When potassium azide (KN3) (C2/m) (gap: HSE06, wavelength: 589, thickness: 500) is calculated with an independent-particle absorption spectrum (r²SCAN, shifted to HSE06's gap), the calculated absorption onset relative to the band gap is 0.42 eV and the polarization-dependent absorption edge shift is 0.46 eV.
When AgBiTi2O6 (silver bismuth titanium oxide) (Cm) is calculated with r2SCAN, the enthalpy of formation is -2.3 eV per atom.
Measurements on LiBF4 (orthorhombic) find a density of 1.967 g/cm³. We ran r²SCAN+rVV10 on lithium tetrafluoroborate (LiBF4) (I-4) and found that its density ρ is 1.96 g/cm3, its decomposition energy ΔEd (compound minus competing phases) is 33 meV/atom and its cohesion energy is 5.08 eV per atom.
When Cs2Au3 (Immm) is calculated with r²SCAN+rVV10, the density ρ is 9.29 g/cm3, the decomposition energy ΔEd (compound minus competing phases) is -16 meV/atom, the cohesion energy is 2.91 eV per atom and the DOS at the Fermi level is 0.20 per eV per atom.
We ran PBEsol on 1T-palladium diselenide (P-3m1) and found that its enthalpy of formation is -0.3 eV per atom.
We ran r²SCAN+D4 on TeO2Cl2 (Cmce) and found that its density ρ is 3.91 g/cm3 and its decomposition energy ΔEd (compound minus competing phases) is 73 meV/atom.
When Ba6Pd2Si (barium palladium silicide) (P-62m) is calculated with PBEsol, the calculated bandgap energy is 0.0 eV.
We ran HSE06 on SbTeI (C2/m) and found that its calculated smallest direct band-gap energy Eg,dir is 1.62 eV.
When PbHf2O5 (lead hafnium oxide) (Amm2) is calculated with HSE06, the calculated smallest direct band-gap energy Eg,dir is 4.18 eV.
We ran TASK on RbBe2F5 (P31m) and found that its calculated TASK band gap indirectness (E_dir − Eg) is 0.10 eV.
We ran DD-RSH-CAM with spin-orbit coupling on F3IPb2 (P4/nmm) and found that its calculated bandgap energy is 3.6 eV.
We ran r2SCAN on Y2CoGa8 (P4/mmm) and found that its density ρ is 6.77 g/cm3, its decomposition energy ΔEd (compound minus competing phases) is 20 meV/atom, its cohesion energy is 3.72 eV per atom and its DOS at the Fermi level is 0.33 per eV per atom.
We ran r2SCAN on Pb2Bi2HgTe5 (P-3m1) and found that its net magnetic moment μ is 0.0 μB/atom.
We ran r2SCAN on Rb2NbO2(AsO4) (C2221) and found that its volume per atom is 18 Å^3/atom.
When Zr3Hg (Pm-3m) is calculated with r2SCAN, the net magnetic moment μ is 0.0 μB/atom.
We ran r2SCAN on Th2C (thorium carbide) (Fd-3m) and found that its bandwidth of hyperbolic dispersion is 0.00 eV, its chroma C* is 8, its lightness L* is 79, its a* value is 1, its CIE 1976 colour parameter b* is 8 and its minimum plasma energy over polarizations is 3.48 eV.